- ZrSi3 (Cmcm): DFT (r2SCAN) cell volume per atom 16.6 Å^3/atom
- triclinic Ni2MnGeO6 (P-1): r²SCAN+U cell volume per atom 9.6 Å^3/atom
- monoclinic CuHgO2 (P21/c): r²SCAN+U calculated density 9.47 g/cm3
- alpha-NbO(PO4): DFT (r2SCAN) calculated density 4.01 g/cm3, energy relative to competing phases -36 meV per atom, cohesive energy E_c 6.10 eV per atom
- Zr2TiO6 (P2/c): DFT (r2SCAN) magnetic moment 0.00 μ_B/atom
- triclinic CaAl2TaS6 (P1): DFT (r2SCAN) cell volume per atom 22.7 Å^3/atom
- FeAuSe2 (Ibam): r²SCAN+rVV10 formation energy per atom -0.23 eV per atom
- In2AlN2 (P21/c): DFT (r2SCAN) calculated density 5.82 g/cm3, energy relative to competing phases 56 meV per atom, cohesive energy E_c 4.23 eV per atom, electronic DOS g(E_F) 0.09 per eV per atom
- orthorhombic FeO2 (Pbcn), double counting: fixed, bands: pbesol, kelvin: 600: PBEsol+DMFT at 600 K with a fixed double counting magnetic-ion character at the poorer band edge in DMFT, set to 0 if gapless or if a wide band determines the gap 0.00 %, mean persistent Fe moment (DMFT) 2.14 μ_B
- cubic Ti8C (Fm-3m): DFT (r2SCAN) B_0 117 GPa
- monoclinic RuWO4N (Cc): r²SCAN+rVV10 magnetic moment 0.00 μ_B/atom
- BiZn2Mn2GaTe4 (Pmn21): r²SCAN+rVV10 largest atomic magnetic moment 4.33 μ_B, magnetic polarization J 0.00 T, energetic preference for ferromagnetism over the lowest-lying alternative ordering -91 meV per magnetic atom
- orthorhombic CaIn2O2 (Ibam): DFT (r2SCAN) magnetic moment 0.00 μ_B/atom
- BiMo2O7 (P21/m): r²SCAN+rVV10 formation energy per atom -1.98 eV per atom
- tetragonal BeV4O9 (P4/n): r²SCANh formation energy per atom -2.66 eV per atom
- monoclinic Lu2TeO6 (C2/c), treated as non-magnetic: DFT (r2SCAN) calculated density 8.53 g/cm3, cohesive energy E_c 5.75 eV per atom
- AgI-IV, treated as non-magnetic: r²SCAN+rVV10 calculated density 6.27 g/cm3, cohesive energy E_c 2.58 eV per atom; vs observed: AgI (cubic): density 5.67 g/cm³; AgI (phase not stated): cohesive energy 2.3 eV per atom
- triclinic Ti2SiS5 (P-1): r²SCAN+rVV10 cell volume per atom 19.4 Å^3/atom
- rhombohedral Ni3ScF15 (R32): DFT (r2SCAN) calculated direct gap E_g^dir 1.24 eV
- monoclinic Cu15Fe3Sc16AlTiO38N (Cm): r²SCAN+U (remark: the magnetic order is undecided) largest atomic magnetic moment 4.02 μ_B, magnetic polarization J 0.06 T, energetic preference for ferromagnetism over the lowest-lying alternative ordering -172 meV per magnetic atom
- rhombohedral Li2CaTi3Sb2Te3 (R3m), double counting: fixed, bands: r2scan, kelvin: 600: r²SCAN+DMFT at 600 K with a fixed double counting, paramagnetic DMFT gap in the paramagnetic phase 0.0 eV, maximum persistent local magnetic moment along one axis in the paramagnetic state (DMFT) 0.98 μ_B, highest DMFT-calculated instantaneous local moment along the quantization axis 1.78 μ_B
- monoclinic PdScTe3 (C2/m): r²SCAN+rVV10 cell volume per atom 27.7 Å^3/atom
- tetragonal Ti2VCo3H5 (P4/nmm): DFT (r2SCAN) B_0 176 GPa
- monoclinic Ba3FeTiN4 (P21/m): DFT (r2SCAN) magnetic moment 0.00 μ_B/atom